Benchmark for Sr2NiScPO3 (P4/nmm)

### Band gap
| source | value | notes |
|---|---|---|
| DFT-HSE06 | 0.00 eV | calculated |
| DFT-PBEsol | 0.00 eV | calculated |
| DFT-r2SCAN | 0.00 eV | calculated |
| experiment | 0 eV | a metal, no gap |